DFT results

Formula & System & Theory & Remark & ¹⁷O C_Q [MHz] \\
\hline
InGaZnO$_4$ (amorphous, low density, 5.24 g/cm³) & O atom (bonded to 2 Ga and 1 Zn; 2.72 Å from the defect) at interstitial H (charge +1; as a hydroxyl; nearest metals In at 2.6 Å, In at 2.7 Å, Ga at 3.0 Å, Ga at 3.1 Å and Zn at 3.1 Å) & HSE06 on r²SCAN geometries & such values missed their lab check; a learned potential made the glass & 4.87 \\